DFT results

TaSn2S4Se2 [C2/m] was studied in r2SCAN+rVV10, where its cell volume per atom equals 23.5 Å^3/atom.
MoTiS<sub>2</sub>Te<sub>2</sub> [#187] was studied in DFT-LDA, where its cell volume per atom equals 20.3 Å^3/atom.
Mo<sub>2</sub>Ta<sub>4</sub>Zr<sub>2</sub>Si<sub>3</sub>Ge [#5] was studied in r2SCAN meta-GGA, where its formation enthalpy equals -0.50 eV/atom.
Within CHGNet 0.3.0 (machine-learned potential), IrAl2 [Fm-3m] (+1% uniaxial strain along [111]) is found to have a ΔE vs. the undeformed cell of 0.028 meV/atom and a uniaxial tensile stress (negative in compression) of 0.158 GPa.